{"compound": "reaction Ru(CH2CHCHCH2)(PhEt)* + O* → Ru(cyclo[C(CHCH3)CHCHCHCHCH])(CH2CHCHCH2)* + OH* on Ru(0001) precovered with 7.5 O per nm²", "system": "1.59 nm² cell, PhEt: ethylbenzene", "method": "rev-vdW-DF2", "remark": "this method missed its lab check on clean surfaces' barriers; an adsorbate's ring lies on the surface, and has nearly left its metal; an adsorbed state may be short-lived; the barrier may be far too high, as the path may not begin at the reactant's lowest pose; the barrier may be too low, as DFT didn't follow the whole path", "activation barrier from the separately adsorbed reactants [eV]": 1.25}
{"compound": "the reaction (EtCp)* + O* → cyclo[C(CHCH3)CHCHCHCH]* + OH* on Rh(100)", "method": "rev-vdW-DF2", "remark": "this method missed its lab check; a lower path, on which other bonds change too, may exist", "activation barrier from the separately adsorbed reactants [eV]": 0.83}
{"compound": "the reaction Ir(EtCp)(chd)* + O* → Ir(EtCp)* + cyclo[CH(O)CHCH2CH2CHCH]* on Ir(211) precovered with 7.7 O per nm²", "system": "1.82 nm² cell, chd: 1,3-cyclohexadiene", "method": "r²SCAN+rVV10//rev-vdW-DF2", "remark": "the same calculation in rev-vdW-DF2 missed its lab check on clean surfaces' barriers; an adsorbate's ring lies on the surface, and has nearly left its metal; the barrier may be too high, as the path starts above the reactants' lowest state; the path may rise further; only an estimate, as no saddle converged; further bonds break past the saddle", "activation barrier from the separately adsorbed reactants [eV]": 3.83}
{"compound": "the reaction H2O* + F* → HF* + OH* on Mo(321) precovered with 10.8 F per nm²", "system": "1.11 nm² cell", "method": "RPBE//rev-vdW-DF2", "activation barrier from the separately adsorbed reactants [eV]": 0.38, "reverse activation barrier from the separately adsorbed products [eV]": 0.50}